Simulation summary

[r2SCAN+rVV10] Ru(0001) on MoC(10−10) (tungsten carbide structure): work of separation = 5.44 J/m2, interfacial work of adhesion (bounded above by 2γ of the metal) = 5.44 J/m2, equilibrium contact angle = 47.2 degrees, interface distance d_int = 1.58 Å
[r2SCAN+rVV10] cubic LaAlO3(110) with a ZnGeP2(110) overlayer: work of separation = 1.44 J/m2, shortest nearest-neighbor distance across the interface = 1.89 Å, interface dipole potential = 1.69 eV
[r2SCAN+rVV10] SnO2(110) with an Ag(100) overlayer (remark: this method failed a lab check: work of separation): work of separation = 1.30 J/m2
[r2SCAN+rVV10] Fm-3m Pd(111) on F-43m CuI(110) (remark: this method failed a lab check: work of separation): work of separation = 1.42 J/m2
[r2SCAN+rVV10] SrBi2O4(100) with an Al(111) overlayer (remark: this method failed a lab check: work of separation): work of separation = 0.497 J/m2
[r2SCAN+rVV10] TiTc(100) with an Y2BiO2(001) overlayer, lattice match 2: work of separation = 2.81 J/m2, shortest nearest-neighbor distance across the interface = 2.69 Å, work function of Y2BiO2 minus that of TiTc = 0.755 eV
[r2SCAN+rVV10] Cu(111) with an YB6(111) overlayer: work of separation = 2.32 J/m2, shortest nearest-neighbor distance across the interface = 2.07 Å, work function of YB6 minus that of Cu = -0.756 eV
[r2SCAN+rVV10] CsBr(110) with an AlP(110) overlayer: work of separation = 0.333 J/m2, shortest nearest-neighbor distance across the interface = 2.43 Å, interface dipole potential = 1.73 eV
[r2SCAN+rVV10] CsF(100) with a Sr3SnO(100) overlayer, lattice match 2 (remark: this method failed a lab check: work of separation): work of separation = 0.427 J/m2
[r2SCAN+rVV10] LaTaO4(100) with a GaP(110) overlayer: work of separation = 0.997 J/m2, shortest nearest-neighbor distance across the interface = 1.98 Å, interface dipole potential = 1.93 eV
[r2SCAN+rVV10] P-3m1 ZrS2(0001) on P3121 AlAsO4(0001): work of separation = 0.314 J/m2, shortest nearest-neighbor distance across the interface = 2.44 Å, interface dipole potential = -0.503 eV
[r2SCAN+rVV10] SiO2(100) [I-42d] with a RbYS2(10-14) overlayer: work of separation = 0.601 J/m2, shortest nearest-neighbor distance across the interface = 2.13 Å, interface dipole potential = -2.10 eV